{"compound": "In-Ga-Zn oxide (amorphous, 1:4:1 metal atomic ratio)", "system": "O atom (bonded to 1 In and 2 Ga; 3.98 Å from the defect) at an O vacancy holding one H (charge -1; as H on metal; the missing O was bonded to 1 In and 3 Ga; nearest metals Ga at 1.8 Å, Ga at 2.0 Å, In at 2.5 Å, Ga at 2.5 Å and Ga at 3.1 Å)", "method": "r2SCAN", "remark": "such values missed their lab check; a learned potential made the glass; metals trap two of the electrons, and in HSE06 such forms are almost never as stable as charge +1", "¹⁷O quadrupole coupling C_Q (eQV_zz/h) [MHz]": 5.05, "EFG tensor asymmetry": 0.26}
{"compound": "In-Ga-Zn oxide (amorphous, 2:3:1 metal atomic ratio)", "system": "O atom (bonded to 2 In and 2 Zn at 1.92 to 2.15 Å), defect-free, quenched sample 8", "method": "r²SCAN with semicore states", "remark": "such values missed their lab check; a learned potential made the glass", "¹⁷O quadrupole coupling C_Q (eQV_zz/h) [MHz]": -2.26}
{"compound": "amorphous GaZnO_x (Ga/Zn = 2/1)", "system": "O atom (bonded to 3 Ga; to 4 Ga without the defect; 3.73 Å from the defect) at interstitial H (charge +1; as a hydroxyl; nearest metals Ga at 2.3 Å, Zn at 2.6 Å, Zn at 2.6 Å, Ga at 3.0 Å and Zn at 3.3 Å)", "method": "HSE06 on r²SCAN geometries", "remark": "such values missed their lab check; a learned potential made the glass", "¹⁷O quadrupole coupling C_Q (eQV_zz/h) [MHz]": 5.22}
{"compound": "In-Ga-Zn oxide (amorphous, 1:2:1 metal atomic ratio)", "system": "O atom (bonded to 1 In, 2 Ga and 1 Zn at 1.88 to 2.21 Å), defect-free, quenched sample 6", "method": "r²SCAN with semicore states", "remark": "such values missed their lab check; a learned potential made the glass; the sign means little, as η is near 1", "¹⁷O quadrupole coupling C_Q (eQV_zz/h) [MHz]": -2.42}
{"compound": "amorphous InGaO_x (In/Ga = 1/5)", "system": "O atom (bonded to 2 Ga; 3.86 Å from the defect) at interstitial H (charge +1; as a hydroxyl; nearest metals Ga at 2.5 Å, Ga at 2.6 Å, In at 2.7 Å, Ga at 3.2 Å and Ga at 3.4 Å)", "method": "r2SCAN", "remark": "such values missed their lab check; a learned potential made the glass; includes a lasting rearrangement of the glass", "¹⁷O quadrupole coupling C_Q (eQV_zz/h) [MHz]": -7.47, "EFG tensor asymmetry": 0.12}
{"compound": "amorphous InZnO_x (In/Zn = 1/1)", "system": "O atom (bonded to 3 In at 2.08 to 2.12 Å), defect-free, quenched sample 5", "method": "LAK on r²SCAN geometries", "remark": "such values missed their lab check; a learned potential made the glass", "¹⁷O quadrupole coupling C_Q (eQV_zz/h) [MHz]": 5.79}
{"compound": "amorphous In-Ga-Zn oxide (In:Ga:Zn = 2:1:3)", "system": "O atom (bonded to 1 In and 3 Zn; to 1 In and 2 Zn without the defect; 2.76 Å from the defect) at an O vacancy holding one H (charge +1; as H on metal; the missing O was bonded to 1 In, 1 Ga and 2 Zn; nearest metals Zn at 1.8 Å, Zn at 1.9 Å, In at 2.2 Å, Ga at 2.3 Å and Zn at 3.4 Å)", "method": "LAK on r²SCAN geometries", "remark": "such values missed their lab check; a learned potential made the glass", "¹⁷O quadrupole coupling C_Q (eQV_zz/h) [MHz]": 3.62}
{"compound": "amorphous In-Ga oxide (In:Ga = 1:2)", "system": "O atom (neighbours Ga at 1.88 Å (which has 4 O), Ga at 1.90 Å (4 O), Ga at 1.91 Å (4 O); 2.08 Å from the defect) at an O vacancy (charge +2; the missing O was bonded to 3 Ga; nearest metals Ga at 2.0 Å, Ga at 2.1 Å, Ga at 2.2 Å, In at 3.2 Å and Ga at 3.7 Å)", "method": "r2SCAN", "remark": "such values missed their lab check; a learned potential made the glass; includes a lasting rearrangement of the glass", "¹⁷O quadrupole coupling C_Q (eQV_zz/h) [MHz]": 6.89, "EFG tensor asymmetry": 0.26}
{"compound": "amorphous InGaO_x (In/Ga = 1/1)", "system": "O atom (bonded to 1 In and 2 Ga at 1.79 to 2.09 Å), defect-free, quenched sample 7", "method": "r²SCAN with semicore states", "remark": "such values missed their lab check; a learned potential made the glass", "¹⁷O quadrupole coupling C_Q (eQV_zz/h) [MHz]": 4.86}
{"compound": "amorphous In-Ga-Zn oxide (In:Ga:Zn = 3:2:1)", "system": "O atom (bonded to 3 In and 1 Zn; 3.75 Å from the defect) at interstitial H (charge -1; as H on metal; nearest metals In at 1.8 Å, Zn at 2.1 Å, Ga at 2.7 Å, Zn at 3.1 Å and Ga at 3.5 Å)", "method": "r2SCAN", "remark": "such values missed their lab check; a learned potential made the glass; usually not the lowest form at this charge", "¹⁷O quadrupole coupling C_Q (eQV_zz/h) [MHz]": 2.44, "EFG tensor asymmetry": 0.28}
{"compound": "InGaZnO₄ (amorphous, quench rate = 270 K/ps)", "system": "O atom (bonded to 2 In and 2 Zn; 2.72 Å from the defect) at an O vacancy with one H 4.0 Å away (charge +1; as H on metal; the missing O was bonded to 1 In and 2 Zn; the metals nearest to the vacant site are Zn at 1.8 Å, In at 2.2 Å, Zn at 2.3 Å, In at 2.8 Å and Ga at 3.1 Å)", "method": "r2SCAN", "remark": "such values missed their lab check; a learned potential made the glass; includes a lasting rearrangement of the glass; the sign means little, as η is near 1", "¹⁷O quadrupole coupling C_Q (eQV_zz/h) [MHz]": -2.27, "EFG tensor asymmetry": 0.93}
{"compound": "amorphous In-Ga-Zn oxide (In:Ga:Zn = 1:1:4)", "system": "O atom (bonded to 1 Ga and 3 Zn; to 2 Ga and 2 Zn without the defect; 2.33 Å from the defect) at an O vacancy (charge +2; the missing O was bonded to 4 Zn; nearest metals Zn at 1.9 Å, Zn at 2.0 Å, Zn at 2.2 Å, Zn at 2.5 Å and Zn at 3.4 Å)", "method": "HSE06 on r²SCAN geometries", "remark": "such values missed their lab check; a learned potential made the glass; includes a lasting rearrangement of the glass", "¹⁷O quadrupole coupling C_Q (eQV_zz/h) [MHz]": -4.03}
{"compound": "amorphous InGaO_x (In/Ga = 2/1)", "system": "O atom (neighbours Ga at 1.99 Å (which has 5 O), In at 2.15 Å (5 O), In at 2.22 Å (6 O), In at 2.23 Å (5 O); 2.49 Å from the defect) at an O vacancy holding one H (charge +1; as H on metal; the missing O was bonded to 4 In; nearest metals In at 2.0 Å, In at 2.2 Å, In at 2.3 Å, In at 2.6 Å and In at 3.6 Å)", "method": "LAK on r²SCAN geometries", "remark": "such values missed their lab check; a learned potential made the glass", "¹⁷O quadrupole coupling C_Q (eQV_zz/h) [MHz]": 2.36, "EFG tensor asymmetry": 0.59}
{"compound": "amorphous InZnO_x (In/Zn = 1/2)", "system": "O atom (bonded to 1 In and 3 Zn at 1.93 to 2.21 Å), defect-free, quenched sample 5", "method": "r²SCAN with semicore states", "remark": "such values missed their lab check; a learned potential made the glass; the sign means little, as η is near 1", "¹⁷O quadrupole coupling C_Q (eQV_zz/h) [MHz]": 2.08}
{"compound": "amorphous InZnO_x (In/Zn = 5/1)", "system": "O atom (bonded to 3 In and 1 Zn at 2.11 to 2.31 Å), defect-free, quenched sample 5", "method": "LAK on r²SCAN geometries", "remark": "such values missed their lab check; a learned potential made the glass", "¹⁷O quadrupole coupling C_Q (eQV_zz/h) [MHz]": 2.98}
{"compound": "amorphous In2O3", "system": "O atom (bonded to 3 In; 3.70 Å from the defect) at interstitial H (charge -1; as H on metal; nearest metals In at 1.9 Å, In at 2.7 Å, In at 2.9 Å, In at 3.1 Å and In at 3.2 Å)", "method": "LAK on r²SCAN geometries", "remark": "such values missed their lab check; a learned potential made the glass; usually not the lowest form at this charge; the sign means little, as η is near 1", "¹⁷O quadrupole coupling C_Q (eQV_zz/h) [MHz]": 1.81}